DFT (PBE) predicts that NaLaS2 (R-3m) (remark: doubtful: it includes the strain energy of another functional's geometry) has an energy relative to the I41/amd phase of -1.85 meV/atom.

DFT (PBE) predicts that CaZnO2 (P3m1) (remark: doubtful: it includes the strain energy of another functional's geometry) has an energy relative to the I41/amd phase of 46.71 meV/atom.